We ran r2SCAN+U on CoAgPO4 (P-1, no. 2) (remark: without LO-TO splitting) and found that its highest phonon wavenumber at q = 0 (without LO–TO splitting) is 1125 cm-1.